Rb2Au3 (Immm) by r2SCAN meta-GGA → solar absorption efficiency of a flat surface 57 %, Q_LSP (−ε′/ε″) at 633 nm 0.00, reflectivity at 633 nm 36 %, light transmittance τv of a layer of thickness 10 nm under daylight illumination 43 %, difference in %R between polarizations (λ = 633 nm) 37 points, middle principal plasma frequency normalised by the highest 0.94
Mg1 Te3 Tl4 (I4/mcm, No. 140) by r²SCAN+rVV10 → density 8.33 g/cc, decomposition energy ΔEd (compound minus competing phases) 67 meV/atom, cohesive energy 2.77 eV per atom, density of states at the Fermi level 0.01 per eV per atom